{"formula": "MnP-type PtGe", "sg": "Pnma, #62", "case": "(001) in-plane biaxial strain of -3%", "xc": "DFT (PBEsol)", "remark": "without LO-TO splitting", "highest optical phonon frequency at Γ [cm-1]": 262}
{"formula": "InGa5Sb6", "sg": "R3, #146", "case": "(0001) in-plane biaxial strain of +1%", "xc": "PET-OMAD-S (machine-learned potential)", "remark": "without LO-TO splitting", "highest optical phonon frequency at Γ [cm-1]": 207}